Task: estimate the HSE06 result for Ge₃Si₇ in Imm2, orthorhombic (+0.5% uniaxial strain along [010]).
Answer: lattice constant a 3.892 Å, lattice constant b 3.914 Å, lattice constant c 27.49 Å, density 3.287 g/cm³, mean distance to the nearest neighbour 2.378 Å and shortest distance from Ge to its first shell of neighbours 2.396 Å

Q: What does r2SCAN give for LiTaRuSi in F4̄3m, cubic?
A: The lattice constant a is 6.014 Å, the density is 9.680 g/cm³ and the mean distance to the nearest neighbour is 2.604 Å.

Task: estimate the r2SCAN result for ZnSiPSb in Cc, monoclinic (+0.75% biaxial strain in the (001) plane).
Answer: lattice constant a 8.157 Å, lattice constant b 8.162 Å, lattice constant c 6.786 Å, density 4.453 g/cm³, mean distance to the nearest neighbour 2.378 Å and shortest distance from Si to its first shell of neighbours 2.284 Å

Task: estimate the r2SCAN result for CsAcSe2 in R-3m.
Answer: lattice constant a 4.628 Å, lattice constant c 25.24 Å, density 5.509 g/cm³, mean distance to the nearest neighbour 3.282 Å and mean distance from Se to its 3 nearest neighbours 3.144 Å

Q: What does r2SCAN give for Ti₄Zn in I4/mmm, tetragonal?
A: The lattice constant a is 2.884 Å, the lattice constant c is 19.92 Å, the density is 5.151 g/cm³, the mean distance to the nearest neighbour is 2.823 Å, the shortest distance from Zn to its first shell of neighbours is 2.784 Å and the longest distance from Zn to its first shell of neighbours is 2.884 Å.

Q: What does r2SCAN+D3(BJ) give for In₃GaSe₂S₂ in R3m, rhombohedral?
A: The lattice constant a is 3.875 Å, the lattice constant c is 49.20 Å, the density is 4.953 g/cm³, the mean distance to the nearest neighbour is 2.537 Å, the shortest distance from In to its first shell of neighbours is 2.523 Å and the longest distance from In to its first shell of neighbours is 2.784 Å.

Q: What does PBEsol give for LaNiAs in P6₃/mmc, hexagonal?
A: The lattice constant a is 4.118 Å, the lattice constant c is 8.116 Å, the density is 7.593 g/cm³ and the mean distance to the nearest neighbour is 2.627 Å.

Task: estimate the r2SCAN+D3(BJ) result for BiSbSe₂Te in P2₁/m, monoclinic.
Answer: lattice constant a 7.247 Å, lattice constant b 4.168 Å, lattice constant c 10.23 Å, density 6.808 g/cm³, mean distance to the nearest neighbour 2.822 Å and β of the conventional cell 103.4 °

Task: estimate the r2SCAN result for KGaSnS₄ in I4̄, tetragonal (-0.75% biaxial strain in the (001) plane).
Answer: lattice constant a 6.723 Å, lattice constant c 8.755 Å, density 2.985 g/cm³, mean distance to the nearest neighbour 2.422 Å, shortest distance from K to its first shell of neighbours 3.088 Å and longest distance from K to its first shell of neighbours 3.088 Å
Experimentally, unstrained KGaSnS4 (cubic, Pa-3) has a density of 3.19 g/cm³ (single crystal, calculated from X-ray cell).

Task: estimate the r2SCAN result for In₃Al₂PSb₄ in R3m, rhombohedral (+1% biaxial strain in the (0001) plane).
Answer: lattice constant a 4.483 Å, lattice constant c 53.97 Å, density 4.861 g/cm³, mean distance to the nearest neighbour 2.655 Å, shortest distance from P to its first shell of neighbours 2.365 Å and longest distance from P to its first shell of neighbours 2.688 Å

Q: What does PBEsol give for Na₂LiN₉ in C2/m, monoclinic?
A: The lattice constant a is 5.992 Å, the lattice constant b is 10.63 Å, the lattice constant c is 5.133 Å, the density is 1.899 g/cm³, the mean distance to the nearest neighbour is 1.482 Å and the β of the conventional cell is 106.9 °.

Task: estimate the r2SCAN result for CoNi3Cu2Sn2 in Fmmm (at 1.5 GPa).
Answer: lattice constant a 7.061 Å, lattice constant b 7.578 Å, lattice constant c 7.629 Å, density 9.755 g/cm³, mean distance to the nearest neighbour 2.589 Å and shortest distance from Ni to its first shell of neighbours 2.589 Å

Q: What does r2SCAN give for SnSi2Ge2 in Cm (at 1 GPa)?
A: The lattice constant a is 13.43 Å, the lattice constant b is 4.043 Å, the lattice constant c is 9.909 Å, the density is 4.532 g/cm³, the mean distance to the nearest neighbour is 2.428 Å and the shortest distance from Si to its first shell of neighbours is 2.375 Å.

Q: What does r2SCAN+D3(BJ) give for NbS2 in R-3m (at 0.5 GPa)?
A: The lattice constant a is 3.363 Å, the lattice constant c is 17.96 Å, the density is 4.446 g/cm³, the mean distance to the nearest neighbour is 2.470 Å, the shortest distance from S to its first shell of neighbours is 2.470 Å and the longest distance from S to its first shell of neighbours is 2.470 Å.
In experiments on NbS2 (phase not stated) at ambient pressure, the density is 4.6 g/cm³.

Q: What does r2SCAN give for Ba4RhAsBrCl in P2/m (+1% uniaxial strain along [010])?
A: The lattice constant a is 7.992 Å, the lattice constant b is 4.684 Å, the lattice constant c is 8.174 Å, the density is 4.842 g/cm³, the mean distance to the nearest neighbour is 3.192 Å and the shortest distance from Rh to its first shell of neighbours is 3.052 Å.

Q: What does r2SCAN give for Hf3ZrO8 in P2/m?
A: The lattice constant a is 4.846 Å, the lattice constant b is 3.229 Å, the lattice constant c is 9.692 Å, the density is 8.263 g/cm³, the mean distance to the nearest neighbour is 2.088 Å and the β of the conventional cell is 90.07 °.

Task: estimate the r2SCAN result for wurtzite ZnS (-1.6% uniaxial strain along [11-20]).
Answer: lattice constant a 3.807 Å, lattice constant c 6.260 Å, density 4.165 g/cm³, mean distance to the nearest neighbour 2.326 Å, shortest distance from Zn to its first shell of neighbours 2.326 Å and longest distance from Zn to its first shell of neighbours 2.332 Å
When unstrained ZnS (wurtzite 2H, P63mc) is measured, the density is 4.09 g/cm³ (X-ray density). When unstrained ZnS (wurtzite, P63mc) is measured, a = 3.82, c = 6.25 Å.

Q: What does r2SCAN give for Pb4SSe2Te in P2/m (+0.8% biaxial strain in the (001) plane)?
A: The lattice constant a is 7.682 Å, the lattice constant b is 4.437 Å, the lattice constant c is 7.574 Å, the density is 7.837 g/cm³, the mean distance to the nearest neighbour is 3.085 Å and the shortest distance from S to its first shell of neighbours is 3.066 Å.

Task: estimate the r2SCAN result for LaPd₄Zn in Cmmm, orthorhombic (-4.5% biaxial strain in the (100) plane).
Answer: lattice constant a 5.865 Å, lattice constant b 8.353 Å, lattice constant c 4.265 Å, density 10.01 g/cm³, mean distance to the nearest neighbour 2.586 Å and shortest distance from Zn to its first shell of neighbours 2.537 Å

Q: What does PBEsol give for SrZn₂O₃ in Immm, orthorhombic (-4.5% biaxial strain in the (001) plane)?
A: The lattice constant a is 3.152 Å, the lattice constant b is 4.064 Å, the lattice constant c is 10.85 Å, the density is 6.365 g/cm³, the mean distance to the nearest neighbour is 2.111 Å and the shortest distance from Sr to its first shell of neighbours is 2.572 Å.

Q: What does HSE06 give for Sc₃InO₆ in P3̄m1, trigonal?
A: The lattice constant a is 3.417 Å, the lattice constant c is 12.34 Å, the density is 4.603 g/cm³ and the mean distance to the nearest neighbour is 2.070 Å.

Task: estimate the r2SCAN result for CsPb2F5 in I4/mmm.
Answer: lattice constant a 4.731 Å, lattice constant c 13.85 Å, density 6.885 g/cm³ and mean distance to the nearest neighbour 2.450 Å

Q: What does PBEsol give for Ti3Nb2Pd in P4/mmm?
A: The lattice constant a is 3.182 Å, the lattice constant c is 9.620 Å, the density is 7.429 g/cm³ and the mean distance to the nearest neighbour is 2.757 Å.

Task: estimate the r2SCAN result for SrRuIrSi₂ in I4̄m2, tetragonal.
Answer: lattice constant a 4.184 Å, lattice constant c 10.32 Å, density 8.033 g/cm³ and mean distance to the nearest neighbour 2.560 Å